Sc5Ir19P12 [P-62m]; DFT (r2SCAN); formation energy per atom -0.82 eV atom⁻¹